We ran r2SCAN on rhombohedral BiMg2GaO6 (R3) and found that its electron band mass is 0.39 mₑ.
We ran r2SCAN on orthorhombic DyOsB4 (Pbam) and found that its bulk modulus B is 248 GPa.
We ran r2SCAN on hexagonal La4MgSi3O13 (P63) and found that its stiffness matrix element C11 is 199 GPa, its stiffness matrix element C12 is 86.5 GPa, its stiffness matrix element C13 is 82.4 GPa, its stiffness matrix element C33 is 238 GPa and its stiffness matrix element C44 is 43.8 GPa.
We ran r2SCAN on monoclinic RhZnGa (C2/m) and found that its Bader volume averaged over Rh sites is 17.2 Å3, its Bader volume averaged over Zn sites is 12.2 Å3 and its Bader volume averaged over Ga sites is 12.3 Å3.
We ran r2SCAN on monoclinic CsRb3Mg2Pb2 (Pm) and found that its ΔHf is -0.23 eV atom⁻¹.
When rhombohedral TlBi2NiO6 (R3) is calculated with r²SCAN+U, the number of 6p electrons per bismuth atom in filled states is 1.3, the bismuth 6p band centre (filled states only, valence band top at zero) is -4.13 eV, the number of 3d electrons per nickel atom in filled states is 8.2, the nickel 3d band centre (filled states only, valence band top at zero) is -3.16 eV, the number of 2p electrons per oxygen atom in filled states is 5.0 and the oxygen 2p band centre (filled states only, valence band top at zero) is -3.02 eV.
When monoclinic Sc4RhPt5 (C2/m) is calculated with r2SCAN, the ratio of absorption cross-section to particle volume for a small sphere suspended in water at wavelengths of 400 to 700 nm is 16 μm²/μm³ and the ratio of absorption cross-section to particle volume for a small sphere suspended in water at wavelengths of 700 to 1350 nm is 5.0 μm²/μm³.
When monoclinic K3NaTh2O6 (C2/c) is calculated with r2SCAN, the stiffness matrix element C46 is 4.1 GPa.
We ran r²SCAN+rVV10 on orthorhombic KAuSe (Cmcm) and found that its Bader volume averaged over K sites is 21.1 Å3, its Bader volume averaged over Au sites is 31.2 Å3 and its Bader volume averaged over Se sites is 33.3 Å3.
When monoclinic Rb2KPbBr6 (P21/c) is calculated with r²SCAN+rVV10, the Bader volume averaged over Rb sites is 29.5 Å3, the Bader volume averaged over K sites is 21.1 Å3, the Bader volume averaged over Pb sites is 21.7 Å3 and the Bader volume averaged over Br sites is 44.1 Å3.
We ran r2SCAN on monoclinic La6Ru2Zn (C2/m) and found that its ΔHf is -0.25 eV atom⁻¹.
We ran r2SCAN on monoclinic K3Cr11S18 (C2/m) and found that its stiffness matrix element C44 is 32.8 GPa, its stiffness matrix element C55 is 33.0 GPa, its stiffness matrix element C66 is 47.6 GPa, its stiffness matrix element C15 is -1.5 GPa, its stiffness matrix element C25 is -1.1 GPa and its stiffness matrix element C35 is -10.0 GPa.
We ran r²SCAN+rVV10 on orthorhombic N2H7I (Pbcn) and found that its ⟨q_Bader⟩(N) is -1.18 e, its ⟨q_Bader⟩(H) is 0.44 e and its ⟨q_Bader⟩(I) is -0.74 e.
We ran r2SCAN on trigonal Ba3Lu2OsO9 (P-3m1) and found that its Os-projected spin moment magnitude from a calculation with spin-orbit coupling is 0.84 Bohr magnetons and its total spin moment (SOC included) is 1.91 μB per formula unit.
When triclinic NaAuF5 (P-1) is calculated with r2SCAN, the electron band mass is 14.00 mₑ.
When hexagonal Nb4C2AsP (P-6m2) is calculated with r2SCAN, the Fermi-level DOS projected onto Nb 4d orbitals (per eV per Nb atom) is 0.55, the Fermi-level DOS projected onto C 2p orbitals (per eV per C atom) is 0.085, the Fermi-level DOS projected onto As 4s orbitals (per eV per As atom) is 0.017, the Fermi-level DOS projected onto As 4p orbitals (per eV per As atom) is 0.16 and the Fermi-level DOS projected onto P 3p orbitals (per eV per P atom) is 0.12.